PBEsol gives tantalum hopping between interstitial positions in ferroelectric orthorhombic hafnium oxide (path: the lowest for long-range travel along one line, charge +2) (remark: depends on the cell's size; a rival form or path lies close; the supercell may bias an open shell's anisotropy; not checked against measurements) a lowest principal value of the saddle's elastic dipole less the ground state's orientation average (positive if it expands the crystal) of -5.8 eV, a middle principal value of the saddle's elastic dipole less the ground state's orientation average (positive if it expands the crystal) of 7.8 eV and a highest principal value of the saddle's elastic dipole less the ground state's orientation average (positive if it expands the crystal) of 11.0 eV.
r2SCAN predicts that argon hopping between interstitial positions in 4H-silicon carbide (path: the lowest for long-range travel within one plane, charge 0) (remark: not checked against measurements) has a lowest principal value of the saddle's elastic dipole less the ground state's orientation average (positive if it expands the crystal) of -2.6 eV, a middle principal value of the saddle's elastic dipole less the ground state's orientation average (positive if it expands the crystal) of 3.3 eV and a highest principal value of the saddle's elastic dipole less the ground state's orientation average (positive if it expands the crystal) of 10.0 eV.